[GGA-PBEsol] Ta2Nb2Pt in Cm: average DOS within approximately ±0.2 eV of the Fermi level = 0.785 states/eV per atom